RuAl [Pm-3m], random distribution of Mo on the Al sublattice, 2.8 per 100 lattice sites, or 6% of the Al sites; DFT (PBEsol); d_min(Mo–Mo) 3.11 angstrom; minimum Mo–Al nearest-neighbor distance 2.90 angstrom; minimum Mo–Ru nearest-neighbor distance 2.52 angstrom; d_min(Al–Al) 2.92 angstrom; minimum Al–Ru nearest-neighbor distance 2.55 angstrom; d_min(Ru–Ru) 2.94 angstrom